Simulation summary

1. AlInO<sub>3</sub> (space group R32, no. 155), under uniaxial strain of +2.25% in the [0001] direction: HSE06@PBE calculated minimum direct energy gap 4.442 eV
2. Al2AsSb (space group R3m): HSE06@PBE calculated minimum direct energy gap 1.078 eV